First-principles data

LaMoO4 [C2/c] | DFT-r2SCAN | B0: 127 GPa
BaAu3Cd2 [Pnma] | DFT-r2SCAN | B0: 59 GPa
MoIrSi [Pnma] | DFT-r2SCAN | B0: 275 GPa
KZn4SbO7 [P63mc] | DFT-r2SCAN | B0: 148 GPa
SrMg5Sn2 [Immm] | DFT-r2SCAN | B0: 41 GPa
Tb2MgTiO6 [P2_1/c] | DFT-r2SCAN | B0: 180 GPa
Fe4Al [I4/m] | DFT-r2SCAN | B0: 156 GPa
Sc3Se3S [Pm-3m] | r2SCAN+rVV10 | B0: 87 GPa